Simulation summary

At the PET-OMat-S (machine-learned potential) level, the point defect In$_\text{Ni}^{0}$ (site 2 of 2) in In1 Ni6 Sb1 [P$\bar{6}$m2] (24-atom supercell, referenced to the pure elements) shows an energy of formation of 1.1 eV. At the vdW-DF-cx level, the (110) facet of Ag7 Pt3 [Pmm2] (4.6-Å-thick slab) (remark: doubtful: it includes the strain energy of another functional's geometry) shows a surface formation energy of 1.6 J/m². According to OFR2, the point defect Sb$_\text{Co}$ in L21 TaCo$_{2}$Al (1-in-16 replacement) has a mean density of states in a window of roughly ±0.4 eV centred on E$_{F}$ of 0.458 states/eV per atom, a near-E$_{F}$ spin polarization of -7.21 %, a total spin magnetic moment of the cell of 17.43 μB and a maximum spin magnetic moment on a single atom of 1.199 μB. According to r2SCAN+D3(BJ), an atomically thin sheet of S1 Se1 Sn1 [P6$_{3}$mc] (4-layer stack) (remark: doubtful) has an ionization energy of 6.7 eV. According to HSE12s, the (110) facet of Ga2 Rh3 V1 [P4/mmm] (8.0-Å-thick slab) has a calculated band gap of 0.0 eV. According to DFT-PBEsol, Ga substituting for Pt (next to 1 Au and 11 Pt) in Pt8Au [I4/mmm] (1 in 24) has a mean density of states in a window of roughly ±0.4 eV centred on E$_{F}$ of 1.282 states/eV per atom. According to DFT-PBEsol, Bi2 Cs3 Cu1 Rb2 [R$\bar{3}$m] has a θ$_{D}$ from the mean sound velocity of 103.4 K. At the DFT (r2SCAN) level, Au3 La1 [P6$_{3}$/mmc] shows an a of 6.691 Å, a theoretical density of 13.34 g/cm^3, an average nearest-neighbor distance of 2.979 Å and an average distance from Au to its 12 nearest neighbors of 3.173 Å. At the MACE-MPA-0 (machine-learned potential) level, the point defect Va$_\text{Ba}^{0}$ (12-fold site) in Ba3 Sb4 Sc2 [C2/m] (36-atom supercell, referenced to the pure elements) shows an energy of formation of 2.4 eV. At the MACE-MPA-0 (machine-learned potential) level, Bi1 La3 Ni1 [R$\bar{3}$m] shows an average volume per atom of 31 Å³/atom. According to rMS-RPBEl, the point defect Sn$_\text{Mg}^{0}$ (next to 12 Mg) in Mg14 Sn1 Y1 [P$\bar{6}$m2] (supercell of 32 atoms) has a mean density of states in a window of roughly ±0.4 eV centred on E$_{F}$ of 0.503 states/eV per atom. According to HSEsol, Cs2Hg3Ge2S8 [P-1] has a calculated band gap of 2.8 eV. According to DFT-PBEsol, the (001) facet of orthorhombic yttrium indium oxide (8.2-Å-thick slab) has a surface formation energy of 1.3 J/m². According to DFT (LDA), the (110) facet of Ag1 Au8 [I4/mmm] (12.2-Å-thick slab) has a mean density of states in a window of roughly ±0.2 eV centred on E$_{F}$ of 0.294 states/eV per atom. According to DFT (r2SCAN), the (101) facet of Co2 Pd1 Ti2 [P4/mbm] (6.6-Å-thick slab) has a mean density of states in a window of roughly ±0.2 eV centred on E$_{F}$ of 0.833 states/eV per atom. According to BEEF-vdW, the (101) facet of Br6 Tl2 W1 [I4/m] (11.7-Å-thick slab) has an E$_{vac}$ − E$_{F}$ of 4.8 eV. According to TM, a neutral Sc interstitial in Sc2AuGa3 [P3m1] (36-atom cell) has a mean density of states in a window of roughly ±0.4 eV centred on E$_{F}$ of 0.407 states/eV per atom. According to DFT-PBEsol, a (100)-oriented slab of Al1 Ru4 Ti3 (parent-cubic {110} orientation, thickness of about 9 Å, with replacement of the outermost aluminum by gallium) has a calculated band gap of 0.0 eV. At the DFT (r2SCAN) level, the (11$\bar{2}$0) facet of Cr1 Li1 Se2 [R$\bar{3}$m] (14.6-Å-thick slab) shows a surface formation energy of 0.9 J/m². According to hybrid DFT (HSE06), the point defect Si$_\text{Sb}^{0}$ in Sb1 Si1 V1 [P4/nmm] (24-atom supercell, referenced to the pure elements) (remark: doubtful: it includes the strain energy of another functional's geometry) has an energy of formation of 0.4 eV. According to hybrid DFT (HSE06), the point defect Va$_\text{P}^{0}$ in As1 Mo2 P1 [P$\bar{6}$m2] (36-atom supercell, referenced to the pure elements) (remark: doubtful: it includes the strain energy of another functional's geometry) has an energy of formation of 4.2 eV. At the hybrid DFT (HSE06) level, BaMgAl2 [C2/m] shows a calculated band gap of 0.0 eV. According to rSCAN, Al2 O6 Pb1 Sr1 [Fm$\bar{3}$m] has a formation energy per atom of -2.5 eV atom⁻¹. According to PET-OMAD-S (machine-learned potential), the point defect Hf$_\text{Y}$ in Cu1 Ga4 Pt3 Y2 [C222] (1-in-6 replacement) (remark: doubtful: it relaxed to a cell whose proportions differ from the given one's by over 8%) has a substitution energy of 1.2 eV. According to DFT-PBEsol, the point defect Ti$_\text{Co}^{0}$ (site 1 of 2) in Co6 Nb1 Ti1 [P$\bar{6}$m2] (supercell of 24 atoms) (remark: doubtful: the average over energy may be far from the value at the Fermi level itself, and can even change the other way) has a mean density of states in a window of roughly ±0.4 eV centred on E$_{F}$ of 1.140 states/eV per atom. At the hybrid DFT (HSE06) level, the (100) facet of lithium ozonide (LiO$_{3}$) [Imm2] (5.4-Å-thick slab) shows an ionization energy of 6.4 eV. At the HISS level, the (001) surface of CrRh2Te4 [C2/m] (17.8 Å film) shows a calculated band gap of 0.0 eV. According to HISS, the (100) facet of rubidium copper trichloride (RbCuCl$_{3}$) [I4/mmm] (10.2-Å-thick slab) (remark: doubtful: it includes the strain energy of another functional's geometry) has a surface formation energy of 0.1 J/m². At the hybrid DFT (HSE06) level, Hf2RhZn [P4/mmm] shows a mean density of states in a window of roughly ±0.2 eV centred on E$_{F}$ of 0.411 states/eV per atom and a Fermi velocity averaged over the Fermi surface of 5.593 10⁵ m/s. At the hybrid DFT (HSE06) level, the (001) facet of K2 Na2 O4 Th1 [C2/m] (7.1-Å-thick slab) shows a calculated band gap of 2.5 eV. At the DD-RSH-CAM level, As1 H1 Li2 Sr1 [Cmcm] shows a calculated band gap of 2.1 eV. At the r2SCAN+D3(BJ) level, Cu2 S5 Sb2 [C2/m] shows an average volume per atom of 21 Å³/atom.